Li2PbNpSe4 in P2/m / r2SCAN / electron effective mass 10.00 m0
Cs2Pb2TeS2 in C2/m / r2SCAN+rVV10 / VB1–VB2 splitting 0.21 eV
V4Mo2Ga3C3 in C2/c / r2SCAN / V 3d PDOS at EF (states/eV/V atom) 1.06 / Mo 4d PDOS at EF (states/eV/Mo atom) 0.79 / Ga 4s PDOS at EF (states/eV/Ga atom) 0.008 / Ga 4p PDOS at EF (states/eV/Ga atom) 0.10 / C 2p PDOS at EF (states/eV/C atom) 0.048
Na3UI2Cl6 in C2/m / r2SCAN+U / magnitude of the U spin magnetic moment with spin-orbit coupling 1.07 μB / total spin moment M_spin with spin–orbit coupling (SOC) 0.93 μB per formula unit
C4H10O6Zn in C2/c / r2SCAN+rVV10 / C11 14.0 GPa / C12 12.8 GPa / C13 9.4 GPa / C22 43.7 GPa / C23 30.1 GPa / C33 56.2 GPa
Ca2Ag2In in C2/c / r2SCAN / occupation n_4d per Ag atom 9.9 / band center ε_4d − EF of occupied Ag states -5.06 eV / occupation n_5s per In atom 1.6 / band center ε_5s − EF of occupied In states -5.47 eV / occupation n_5p per In atom 3.4 / band center ε_5p − EF of occupied In states -1.65 eV
Ag2HgTeBr2 in Cmc21 / r2SCAN+rVV10 / occupation n_5p per Te atom 4.6 / mean energy of the filled tellurium 5p states measured from the valence band edge -2.51 eV / occupation n_4p per Br atom 5.6 / mean energy of the filled bromine 4p states measured from the valence band edge -2.62 eV
YSc3Se4 in Cmmm / r2SCAN / mean Bader atomic volume of yttrium 15.4 Å³ / mean Bader atomic volume of scandium 11.8 Å³ / mean Bader atomic volume of selenium 29.8 Å³